Calculated properties

formula	symmetry	method	density of states within about 0.4 eV of the Fermi level [states/eV per atom]
PS2Ti2	R-3m	optB88-vdW	0.475